substrate-free Hf₀.₅Zr₀.₅O₂ film 8 cation layers thick, cut parallel to the (101) plane of the non-polar Pbcn crystal, indices based on a 4.9 × 5.7 × 5.2 Å unit cell, layered Hf/Zr ordering, bare surfaces; r²SCAN+rVV10 (remark: not checked against measurements; it may have no barrier to the lower form; only metastable); surface stress f along the 5.69 Å cell axis (f > 0 for tension) 2.59 N/m; magnitude of the shear component of the surface stress along the 5.69 Å axis 0.30 N/m